First-principles data

## Al2Ni3Ta (P4/mmm, No. 123)
DFT (PBEsol) results
density of states within about 0.4 eV of the Fermi level: 0.658 states/eV per atom